LAK on r2SCAN geometries gives an H atom (neighbours Zn at 1.68 Å (which has 3 O), In at 1.98 Å (6 O); nearest O at 2.41 and 2.74 Å) at an O vacancy holding one H (charge 0; as H on metal; the missing O was bonded to 2 In, 1 Ga and 1 Zn; nearest metals In at 1.9 Å, In at 2.1 Å, Zn at 2.2 Å, Ga at 3.3 Å and Ga at 3.4 Å) in amorphous InGaZnO4 (a-InGaZnO4) (remark: a learned potential made the glass; it may ionize in a larger cell; this form is never the stable one in HSE06) a s-like net spin within the atom's PAW radius of 0.003 electrons.